Calculated properties

orthorhombic copper metasilicate [Pmma], lithium-for-silicon substitution (LiSi), 25% Li | PBE0 (remark: not the ground state; doubtful: the k-mesh, or the interpolation on it, may be too coarse) | calculated occupied-unoccupied gap: 0.327 eV
cubic TiVCrMn intermetallic [F-43m] | MACE-MPA-0 (machine-learned potential) | atomic volume: 12.9 Å³ per atom
tetragonal Si<sub>4</sub>C(110) surface [I4<sub>1</sub>/amd], 9.9 Å film | HSE12s (remark: doubtful: it includes the strain energy of another functional's geometry) | surface energy per unit area: 1.34 J m-2
monoclinic MgPb<sub>4</sub>S<sub>2</sub>Se<sub>3</sub> [Cm] | DFT-r2SCAN | calculated widest DOS gap near the Fermi level E<sub>F</sub>: 0.565 eV | calculated occupied-unoccupied gap: 0.565 eV
VNi2Zn3 [P4/mmm] | DFT-HSE06 | atomic volume: 12.4 Å³ per atom
cubic Zn<sub>7</sub>Al intermetallic [Fm-3m], neutral aluminum on the zinc site (AlZn) (next to 2 Al and 10 Zn), 32-atom cell, Al-rich | TM (remark: doubtful: it includes the strain energy of another functional's geometry) | E<sub>form</sub>: 0.02 eV
Hf3Zr3AlBi2 [P-62m] | LAK | DOS within ~0.4 eV of E<sub>F</sub>: 0.340 states/eV per atom
tetragonal PtNi<sub>2</sub>CuAl<sub>4</sub> intermetallic [P4mm], (110) surface plane, 8.2 Å film | DFT-HSE06 | calculated band gap: 0.00 eV
orthorhombic silver tin chromium selenide (AgSnCrSe<sub>3</sub>) [Cmcm], (010) surface plane, 14.4 Å film | DFT-HSE06 | net magnetic moment μ: 0.50 μ_B/atom
tetragonal Y<sub>2</sub>PtIn intermetallic [P4/mmm] | DFT-PBEsol | heat of formation: -0.86 eV per atom
monoclinic SnNi<sub>3</sub>S<sub>2</sub>Se<sub>2</sub> [C2], neutral sulfur on the tin site (SSn), 32-atom cell | r2SCAN+SOC | DOS within ~0.4 eV of E<sub>F</sub>: 0.740 states/eV per atom
orthorhombic potassium palladium hydride (KPdH) [Cmcm] | PBEsol0 | calculated widest DOS gap near the Fermi level E<sub>F</sub>: 2.500 eV | calculated occupied-unoccupied gap: 2.500 eV
cubic calcium magnesium oxide (Ca<sub>6</sub>Mg<sub>2</sub>O) [Fm-3m], (111) surface plane, 17.5 Å film | DFT-r2SCAN | workfunction: 3.44 eV
tetragonal ordered W<sub>1.5</sub>Mo<sub>1.5</sub>Pt [P-4m2] | TASK | DOS within ~0.4 eV of E<sub>F</sub>: 0.703 states/eV per atom
PuI3 [Cmcm], sheet, 2 layers | MVS | ionisation energy: 6.02 eV
Ag2FeGeSe4 [Pm], Al substituting for Ge, 1 in 4 | DFT-HSE06 (remark: doubtful: the run may have ended in a false, metastable or unconverged electronic or spin state) | calculated occupied-unoccupied gap: 0.000 eV | total spin magnetic moment of the cell: 0.000 μ_B | largest local spin magnetic moment μ<sub>spin</sub>: 3.577 μ_B